Simulation summary

At the ωB97M-V//r²SCAN+rVV10 level, the reaction O-H* + ZrCl4 → O-ZrCl3* + HCl at a full inhibitor layer of aniline (bound by aniline + OH* → C6H6N* + H2O; 4.2 per nm²), less one molecule per cell, on a-HfO2 with a surface OH coverage of 6.7 per nm² (1.19 nm² cell) (remark: not checked against measurements; one patch of a glass that a learned potential made) shows a transition-state energy referenced to the reactants at infinite separation of -0.79 eV, an activation barrier from the adsorbed state of 1.30 eV, a shift of the transition-state energy by the inhibitor, inhibited less uninhibited surface, each at its best site of 0.87 eV, an energy change of reaction from isolated reactants to adsorbed products of -1.00 eV and a reaction energy from the separated reactants to the separated products of -1.26 eV.